{"formula": "rhombohedral NaLiTaNbO6", "sg": "R3, no. 146", "xc": "PBE0@PBE", "calculated band gap [eV]": 5.8}
{"formula": "tetragonal Cs2AgBiIBr5", "sg": "I4mm, no. 107", "case": "at a pressure of 2 GPa", "xc": "DFT-PBEsol", "m_e* [m0]": 0.26}
{"formula": "orthorhombic HfTiO4 (hafnium titanate)", "sg": "Pnc2, no. 30", "case": "+1.2% (001) biaxial strain", "xc": "RPBE", "calculated minimum direct band gap [eV]": 2.972}
{"formula": "γ-titanium monoaluminide", "sg": "P4/mmm, no. 123", "xc": "DFT-PBE", "lowest zone-center optical phonon frequency (negative if imaginary) [1/cm]": 263.0}
{"formula": "hexagonal TiMoN2", "sg": "P-6m2, no. 187", "case": "+1.5% uniaxial deformation along [0001], cell otherwise fixed", "xc": "DFT (LDA)", "DOS near E_F (about ±0.2 eV) [states/eV per atom]": 0.448}
{"formula": "monoclinic BiS2 (bismuth disulfide)", "sg": "C2/m, no. 12", "case": "ε_[100] = -0.8%, uniaxial", "xc": "MACE-MPA-0+D3(BJ) (machine-learned potential)", "volume [Å³ per atom]": 23}
{"formula": "Hf4TiCN4", "sg": "R3m", "xc": "DFT (LDA)", "calculated band gap [eV]": 0.0}
{"formula": "CdHgS2", "sg": "P3m1", "case": "+1% uniaxial strain along [11-20]", "xc": "PET-OMat-S (machine-learned potential)", "volume [Å³ per atom]": 27}
{"formula": "monoclinic Si4GeSn3", "sg": "P2, no. 3", "xc": "PET-OMat-S (machine-learned potential)", "formation energy per atom [eV/atom]": 0.1}
{"formula": "orthorhombic HfZrVN3", "sg": "Imm2, no. 44", "xc": "MACE-MPA-0 (machine-learned potential)", "remark": "without LO-TO splitting", "highest Γ-point phonon frequency [1/cm]": 750}
{"formula": "spinel FeCr2S4", "sg": "Fd-3m", "case": "at 2.5 GPa", "xc": "DFT-PBEsol", "remark": "doubtful: the average over energy may be far from the value at the Fermi level itself, and can even change the other way", "DOS near E_F (about ±0.4 eV) [states/eV per atom]": 0.506, "near-E_F spin polarization [%]": 83.11}
{"formula": "rhombohedral Hf2Zr2C3N", "sg": "R-3m, no. 166", "case": "-2.4% (0001) biaxial strain", "xc": "DFT-PBEsol", "a-axis lattice constant [Å]": 3.187, "cell length c [Å]": 32.38, "mass density [g/cc]": 10.31, "avg. NN distance r_NN [Å]": 2.254, "shortest C–X distance (X in the first shell) [Å]": 2.223, "longest C–X distance (X = first-shell neighbor) [Å]": 2.333}
{"formula": "orthorhombic GaSb3SeTe5", "sg": "Imm2, no. 44", "case": "ε_[010] = +2%, uniaxial", "xc": "DFT-PBEsol", "DOS near E_F (about ±0.2 eV) [states/eV per atom]": 0.472, "total energy per atom referenced to zero strain [meV per atom]": 4.526, "tension-positive uniaxial stress [GPa]": 2.325}
{"formula": "SiGe", "sg": "R3m", "xc": "GFN1-xTB (tight binding)", "volume [Å³ per atom]": 23}
{"formula": "trigonal In8P2As3Sb3", "sg": "P3m1, no. 156", "xc": "DFT (r2SCAN)", "calculated band gap [eV]": 0.0}
{"formula": "monoclinic Ga4P3As", "sg": "Cm, no. 8", "case": "ε_[010] = +1.5%, uniaxial", "xc": "DFT-PBE", "a-axis lattice constant [Å]": 13.03, "unit-cell edge length b [Å]": 3.995, "cell length c [Å]": 6.783, "mass density [g/cc]": 4.272, "avg. NN distance r_NN [Å]": 2.394, "shortest P–X distance (X in the first shell) [Å]": 2.373}
{"formula": "LaMn4In8", "sg": "I4/mmm", "xc": "PET-OMat-S (machine-learned potential)", "bulk modulus B [GPa]": 165}
{"formula": "Mg3CdZn2Te6", "sg": "Pm", "xc": "DFT (r2SCAN)", "m_e* [m0]": 0.15}
{"formula": "HfSiC2", "sg": "P3m1", "xc": "MACE-MPA-0 (machine-learned potential)", "lowest zone-center optical phonon frequency (negative if imaginary) [1/cm]": -206.4}
{"formula": "InGaSTe2", "case": "two-dimensional structure", "xc": "DFT-PBEsol", "formation energy per atom [eV/atom]": -0.2}
{"formula": "rhombohedral ScAlN2", "sg": "R-3m, no. 166", "xc": "GW (G0W0 from PBE)", "calculated band gap [eV]": 1.9}
{"formula": "tetragonal MgNiPCl", "sg": "I-4m2, no. 119", "xc": "DFT-PBE", "volume [Å³ per atom]": 18}
{"formula": "monoclinic InGa2N3", "sg": "Cm, no. 8", "xc": "DFT-PBE", "remark": "doubtful: it includes the strain energy of another functional's geometry", "formation energy per atom [eV/atom]": -0.2}
{"formula": "B2 RhAl", "sg": "Pm-3m", "case": "at 15 GPa", "xc": "rSCAN", "DOS near E_F (about ±0.2 eV) [states/eV per atom]": 0.221, "Fermi velocity averaged over the Fermi surface [10⁵ m/s]": 6.571}
{"formula": "tetragonal MgZnO2", "sg": "P4/nmm, no. 129", "xc": "MACE-MPA-0 (machine-learned potential)", "volume [Å³ per atom]": 10}
{"formula": "orthorhombic InB5As6", "sg": "Amm2, no. 38", "xc": "RPBE", "DOS near E_F (about ±0.4 eV) [states/eV per atom]": 0.086}
{"formula": "tetragonal BaPbHf2O6", "sg": "P4/mmm, no. 123", "case": "shear strain of +2.25% between the [110] and [001] directions", "xc": "DFT (LDA)", "m_e* [m0]": 0.85}
{"formula": "monoclinic Zr2Ti3N5", "sg": "C2/m, no. 12", "case": "ε_[001] = +2.4%, uniaxial", "xc": "DFT-PBE", "volume [Å³ per atom]": 11}
{"formula": "orthorhombic CuInSTe", "sg": "I212121, no. 24", "xc": "AM05", "volume [Å³ per atom]": 26}
{"formula": "monoclinic PbCdS2", "sg": "Cm, no. 8", "xc": "vdW-DF-cx", "calculated band gap [eV]": 0.0}
{"formula": "rhombohedral Sn3Ge3N8", "sg": "R3, no. 146", "xc": "PET-OMat-S (machine-learned potential)", "remark": "without LO-TO splitting", "highest Γ-point phonon frequency [1/cm]": 780}
{"formula": "tetragonal CuGaSe2 (CGSe)", "sg": "P4/mmm, no. 123", "xc": "DFT-PBE", "DOS near E_F (about ±0.2 eV) [states/eV per atom]": 0.392, "Fermi velocity averaged over the Fermi surface [10⁵ m/s]": 7.676}